When a neutral Cu-on-P antisite in Cu3PS4 in Pmn21 (32-atom cell, from the pure elements) is calculated with GGA-PBE, the defect formation energy is 1.16 eV.
When neutral v_Ce in cubic Laves phase Al₂Ce (24-atom cell, Al-rich) is calculated with GGA-PBEsol, the defect formation energy is 0.89 eV.